Simulation summary

formula  system  method  TS distance between the F and H atoms that become bonded [Å]  transition-state interatomic distance of the Ge–H bond broken in the reaction [Å]  transition-state interatomic distance of the Ge–F bond broken in the reaction [Å]  lower limit of the transition-state imaginary frequency [cm-1]
otherwise uncovered germanium (001) surface with 2×1 periodicity  reaction F* + H* → HF(g) (recombinative desorption) at the two atoms of one dimer (Ge-F and Ge-H), 2.56 nm² cell  r2SCAN+rVV10  1.23  1.80  2.02  1084